Simulation summary

Compound	Space group	Case	Functional	Result
Na2BaSnCl6	R3	-	B3LYP+SOC	bulk modulus B0 17 GPa
InS	Pnnm	under biaxial strain of -3% in the (010) plane	r²SCAN	maximum first-shell S–neighbour separation r_max 2.549 Å; lattice strain perpendicular to the (010) planes 1.186 %